Calculated properties

| Crystal | Symmetry | Case | Theory | Remark | Result |
|---|---|---|---|---|---|
| trigonal ordered Ga0.75Al0.25As | P3m1 | substitutional N on the As site (site 6 of 8), site fraction 1/24 | DFT (PBEsol) | - | energy of substitution 0.5 eV |
| V5W4Ru | - | slab cut parallel to the (101) plane, approx. thickness: 9 Å, orientation: {510} (parent cubic basis), substitution: Nb for outermost V | DFT (PBEsol) | - | electronic density of states near the Fermi level (within about 0.2 eV) 0.951 states/eV per atom |
| monoclinic EuLaI4 | C2/c | substitutional Sr on the Eu site, site fraction 1/4 | hybrid DFT (HSE06) | doubtful: it includes the strain energy of another functional's geometry | energy of substitution -0.1 eV |
| hexagonal Sc5Ir3 | P6_3/mcm | neutral Sc-site vacancy (8-fold site), 32-atom simulation cell | DFT (r2SCAN) | - | electronic density of states near the Fermi level (within about 0.4 eV) 0.677 states/eV per atom |
| triclinic SrAg2GeS3Se | P1 | - | DSH+SOC | - | calculated largest eigenvalue gap in the neighborhood of the Fermi level 1.724 eV; calculated HOMO-LUMO gap 1.724 eV |
| tetragonal Y4Rh3Pd | P4/mmm | neutral Rh-site vacancy (site 2 of 3), 32-atom simulation cell | r2SCAN+SOC | - | electronic density of states near the Fermi level (within about 0.4 eV) 0.522 states/eV per atom |
| rhombohedral KIrS2 | R-3m | - | DFT (PBEsol) | - | Debye temperature (elastic) 323.2 K |
| orthorhombic hafnia | Pbcn | (010)-oriented surface, 11.4 Å thin film | r2SCAN+D3(BJ) | - | specific surface energy 1.7 J/m^2 |